formula, case, method, remark, result
product complex of the gas-phase protolysis Rh(C2H4)2Cp + CH3SH → Rh(C2H4)2(CH3S) + CpH, 2S+1 = 1, ωB97X-D3(BJ), -, distance between the H and C atoms that become bonded in the reaction 1.10 Å; H-C MBO (bond formed on reaction) 0.95
activated complex in the gas-phase protolytic reaction between Ga(C₂H₅)₃ and PH₃ that yields Ga(C₂H₅)₂(PH₂) and C₂H₆, on the singlet potential energy surface, ωB97X-D3(BJ), -, distance between the H and C atoms of the bond being made 1.56 Å; Mayer bond order between the bond-forming H and C atoms 0.27
reactant complex of the gas-phase protolysis Pt(CH3)CpF2 + HF → PtCpF3 + CH4, 2S+1 = 1, ωB97X-D3(BJ), -, distance between the H and C atoms that become bonded in the reaction 3.82 Å; H-C MBO (bond formed on reaction) 0.00
activated complex in the gas-phase protolytic reaction between Al(CH₃)₂(OH) and H₂O that yields Al(CH₃)(OH)₂ and CH₄, on the singlet potential energy surface, ωB97X-D3(BJ), -, distance between the H and C atoms of the bond being made 1.49 Å; Mayer bond order between the bond-forming H and C atoms 0.37
the gas-phase reaction Mo(MeCp)(CO)2(NO) + Si(NH2)4 → Mo(NHSi(NH2)3)(CO)2(NO) + MeCpH, second reactant: a molecular model of an amino group; surface modeled: silicon nitride; MeCpH: 1-methylcyclopentadiene, ωB97X-D3(BJ), -, distance between the newly bonded H and C atoms in the second product 1.11 Å; Mayer bond order of the new H-C bond in the second product 0.92
product complex of the gas-phase protolysis NiCp(NO) + HCOOH → Ni(HCOO)(NO) + CpH, 2S+1 = 1, ωB97X-D3(BJ), spin-contaminated, distance between the H and C atoms that become bonded in the reaction 1.10 Å; H-C MBO (bond formed on reaction) 0.90
the product complex of the gas-phase protolysis MoHCp(CO)3 + HI → MoHI(CO)3 + CpH, singlet, ωB97X-D3(BJ), -, distance between the H and C atoms that become bonded in the reaction 1.10 Å; H-C MBO (bond formed on reaction) 0.94